First-principles data

formula	case	theory	core-level Si 2p3/2 binding energy (from the vacuum level of the adsorbate-free surface, calibrated to one measured line) [eV]	core-level Si 2p3/2 binding-energy shift (relative to the substrate's own line) [eV]
bare Si(100), with buckled dimers (p(2×2))	surface Si atom (bonded to 3 Si, and to O of the adsorbate; 0.4 Å below the adsorbate-free surface's top heavy atom) beside intact adsorbed acetic acid, coverage 0.85 per nm²	PBEsol ΔSCF on r2SCAN+rVV10 geometries	104.71	0.37